anisotropic Eliashberg theory in r²SCAN predicts that Be4Co3B2 [P-62m, No. 189] (spin-orbit: if heavy) has a superconducting transition temperature from anisotropic Eliashberg theory in r2SCAN, including any correction for spin-orbit coupling of 0.0 K.
anisotropic Eliashberg theory in r²SCAN predicts that Ti3AlN4 [Pm-3m, No. 221] has a superconducting transition temperature from anisotropic Eliashberg theory in r2SCAN, including any correction for spin-orbit coupling of 13.5 K.
anisotropic Eliashberg theory in r²SCAN predicts that PdCaSi3 [I4mm, No. 107] (spin-orbit: if heavy) has a superconducting transition temperature from anisotropic Eliashberg theory in r2SCAN, including any correction for spin-orbit coupling of 3.4 K.
anisotropic Eliashberg theory in r²SCAN gives TiNb3V7Mo [Cm] a superconducting transition temperature from anisotropic Eliashberg theory in r2SCAN, including any correction for spin-orbit coupling of 0.8 K.
anisotropic Eliashberg theory in r²SCAN gives Li2CuSi2 [I41/amd] (spin-orbit: if heavy) a superconducting transition temperature from anisotropic Eliashberg theory in r2SCAN, including any correction for spin-orbit coupling of 0.0 K.
anisotropic Eliashberg theory in r²SCAN gives Nb4TiO5 [P4/mmm, No. 123] (spin-orbit: if heavy) a superconducting transition temperature from anisotropic Eliashberg theory in r2SCAN, including any correction for spin-orbit coupling of 3.3 K.
anisotropic Eliashberg theory in r²SCAN predicts that Ni3InN [Pm-3m] (spin-orbit: if heavy) has a superconducting transition temperature from anisotropic Eliashberg theory in r2SCAN, including any correction for spin-orbit coupling of 0.0 K.
anisotropic Eliashberg theory in r²SCAN gives MgAl2Si2 [P-3m1] (spin-orbit: if heavy) a superconducting transition temperature from anisotropic Eliashberg theory in r2SCAN, including any correction for spin-orbit coupling of 0.0 K.